## Nb$_{6}$Si$_{5}$ (C2/c, monoclinic), Zr$_{Nb}$ defect (8-fold site), 1 out of 24
r2SCAN+SOC results
density of states within about 0.4 eV of the Fermi level: 0.490 states/eV per atom